First-principles data

gallium phosphide, substitutional Ge on the P site (Ge_P), charge 0, spin 1/2, about C1 symmetry, nucleus: P with 4 Ga at 2.35 to 2.37 Å, 3.83 Å from the atom with the most spin
functional: r²SCAN on HSE06 geometries
remark: sensitive to the k-mesh; the isotropic part lacks core polarization
³¹P Fermi contact hyperfine constant: 20.3 MHz
anisotropic part of the ³¹P hyperfine tensor, (A∥ − a_iso)/2: 11.5 MHz

saddle point for the gas-phase RuCl2(CO)3 + CH3OH → Ru(CH3O)Cl(CO)3 + HCl protonolysis reaction, singlet-state reaction
functional: ωB97X-V
r_Ru–Cl (breaking bond): 2.57 Å
Mayer bond order (MBO) of the Ru–Cl bond being broken: 0.40
r_H–O (breaking bond): 2.62 Å
Mayer bond order (MBO) of the H–O bond being broken: 0.00
forming Ru–O bond length: 2.00 Å
Ru–O Mayer bond order (forming bond): 0.74

F-modified Al(111) (3.6 F nm⁻² added to the bare surface), recoil ejection of AlF from the surface, kick along the outward surface normal applied to AlF as a unit, 3 Al-Al and 2 Al-F surface bonds, Al 1.57 Å beneath the topmost atom, 0.83 nm² supercell, T = 0 K
functional: r2SCAN meta-GGA
mean length of its Al-Al bonds to the surface before the kick: 2.85 Å
mean length of its Al-F bonds to the surface before the kick: 1.79 Å
initial Al-F bond length within the group: 1.65 Å
net charge of the group from Bader analysis before the impulse: 0.63 e
Bader charge on the kicked Al atom before the kick: 1.48 e
mean Bader charge on the bonded Al neighbors before the kick: 0.43 e

alpha-quartz silica, Cu–Zr complex (Cu_i–Zr_Si), charge 0, spin 1/2, about C1 symmetry, nucleus: Cu with 3 O at 2.13 to 2.44 Å and 1 Zr at 2.61 Å, part of the defect and with the most spin
functional: PBEsol on HSE06 geometries
remark: transition-metal guests' couplings missed their lab check; this charge is never the stable one; much of the isotropic part may be the PAW potential's error; the orbital term is left out, and may be large
copper-63 isotropic hyperfine parameter: 4247 MHz